First-principles data

DFT-LDA gives Ge2O6Sn3Zn in P4mm, tetragonal (remark: doubtful: it includes the strain energy of another functional's geometry) a formation enthalpy of -1.4 eV atom⁻¹.